When a sulfur interstitial in 4H-tin disulfide is calculated with r2SCAN+rVV10 with HSE06 band edges (remark: further charges may be stable), the trap level Et − Ev (4+/3+) is 0.61 eV, the trap depth Ec − Et (4+/3+) is 1.54 eV, the trap level Et − Ev (3+/2+) is 0.80 eV, the trap depth Ec − Et (3+/2+) is 1.35 eV, the trap level Et − Ev (2+/0) is 1.13 eV and the trap depth Ec − Et (2+/0) is 1.02 eV. When a thulium-on-barium substitution in tetragonal Ba2OTe [#129] (Wyckoff site 2a, x = 0.75, y = 0.25, z = 0) is calculated with HSE06 (remark: 4f levels left out), the trap level Et − Ev (+/0) is 2.58 eV and the trap depth Ec − Et (+/0) is 0.02 eV. We ran HSE06 on a thulium-on-cadmium substitution in trigonal CdMgSe2 [#156] (remark: 4f levels left out) and found that its trap level Et − Ev (+/0) is 2.33 eV and its trap depth Ec − Et (+/0) is 0.04 eV. When a silver-on-scandium antisite in delafossite ScAgO2 is calculated with HSE06, the trap level Et − Ev (+/0) is 0.18 eV, the trap depth Ec − Et (+/0) is 3.34 eV, the trap level Et − Ev (0/-) is 1.05 eV, the trap depth Ec − Et (0/-) is 2.46 eV, the trap level Et − Ev (-/2-) is 1.85 eV and the trap depth Ec − Et (-/2-) is 1.67 eV. We ran HSE06 on a pair made of a beryllium-on-gallium substitution and a vacancy on the gallium sublattice in β-gallium oxide (remark: Be_Ga–v_Ga can rearrange into a lower defect) and found that its trap level Et − Ev (2-/3-) is 2.43 eV and its trap depth Ec − Et (2-/3-) is 1.76 eV. When a vacancy on the boron sublattice in hexagonal Al3BC3 [#185] (on the 4b lattice site, (x, y, z) = (1/3, 2/3, 0.26)) is calculated with HSE06 (remark: further charges may be stable), the trap level Et − Ev (3+/2+) is 0.48 eV, the trap depth Ec − Et (3+/2+) is 2.09 eV, the trap level Et − Ev (2+/+) is 0.70 eV, the trap depth Ec − Et (2+/+) is 1.88 eV, the trap level Et − Ev (+/0) is 0.97 eV and the trap depth Ec − Et (+/0) is 1.61 eV. We ran HSE06 on a vacancy on the fluorine sublattice in monoclinic Rb2Bi2Se3O9F2 [#8] (remark: further charges may be stable) and found that its trap level Et − Ev (+/-) is 2.92 eV and its trap depth Ec − Et (+/-) is 1.61 eV. When an antimony interstitial in orthorhombic antimony selenide is calculated with DD-RSH-CAM, the trap level Et − Ev (3+/+) is 0.59 eV, the trap depth Ec − Et (3+/+) is 0.79 eV, the trap level Et − Ev (+/-) is 1.08 eV and the trap depth Ec − Et (+/-) is 0.30 eV.